Computed values

At the rVV10 level, SnSiC3 (R-3m) (at the lattice parameters of GeSiC3) shows a lowest zone-centre optic mode frequency (negative when imaginary) of 63.68 1/cm. According to DFT-HSE06, ScSbSe (P4/nmm) (+3% strain applied along the [001] axis) (remark: without LO-TO splitting) has a highest Γ-point phonon frequency of 256 1/cm. According to DFT-HSE06, TiRh2Si (Fmmm) has a density of states N(E) averaged over approximately EF ± 0.4 eV of 0.184 states/eV per atom. According to optPBE-vdW, Mo3Si4 (I4/mmm) has a volume of 14 Å³ per atom.